[LAK on r²SCAN geometries] melt-quenched amorphous InGaZnO4 (quench rate 270 K/ps), In atom (bonded to 4 O; 3.66 Å from the defect) at an O vacancy (charge +2; the missing O was bonded to 1 In, 1 Ga and 1 Zn; nearest metals In at 1.9 Å, Zn at 2.0 Å, Ga at 2.5 Å, Ga at 3.1 Å and Ga at 3.3 Å) (remark: such values missed their lab check, which had only other elements; a learned potential made the glass): nuclear quadrupole interaction constant C_Q(¹¹⁵In) = 276 MHz